DFT results

an O vacancy with added 2 F near the interface of amorphous HfO2 on amorphous In2O3, 6.5 Å into the amorphous In2O3 from interface 1
functional: TASK
remark: one site in one model; the glass itself may hold the carrier; the same calculation in HSE06 missed its lab check
transition level above valence band of amorphous In2O3 (+1/0): 0.25 eV